Calculated properties

monoclinic ordered Sn$_{0.75}$Si$_{0.25}$O$_2$ in P2
functional: PBE+D3
average electron effective mass: 0.21 m_e

orthorhombic ordered Sn$_{0.1875}$Si$_{0.1875}$Ge$_{0.625}$ in Imm2, Al dopant on a Sn site (AlSn) (next to 2 Ge and 2 Si), 1 out of 6
functional: PBE
calculated occupied-unoccupied gap: 0.000 eV

Sn2SiGeC4 in P-4m2, neutral Ge-on-Si antisite, 32-atom cell
functional: PBEsol
mean outward displacement of first-shell atoms from the defect site: 0.075 angstrom
maximum host-atom displacement Δr$_{max}$: 0.076 angstrom

K3TaSb2O9 in Cmmm
functional: MACE-MPA-0 (machine-learned potential)
cell volume per atom: 13.1 A^3/atom